With r²SCAN, we obtain for Ba2Ca(VO)2(PO4)4 (Pc, #7) a Vzz at the Ca nucleus of -2.32 ×10²¹ V/m², an EFG asymmetry parameter η at the Ca site of 0.94, a Ca quadrupolar coupling constant CQ (absolute value) of 2.29 MHz and a highest nuclear quadrupole resonance frequency of calcium of 0.444 MHz.